Calculated properties

formula  symmetry  case  functional  N₂ dissociation barrier starting from the gas-phase molecule, with energies and relaxed structures from a machine-learned interatomic potential [eV]  dissociation barrier of adsorbed N₂ (MLIP, on MLIP-relaxed structures) [eV]
Mo4ReP5  Amm2  (001) surface  PET-MAD (on structures that it relaxed, not DFT)  0.61  1.77
orthorhombic Mo₄TcP₅ (001)  Amm2  -  PET-MAD (on structures that it relaxed, not DFT)  1.52  2.37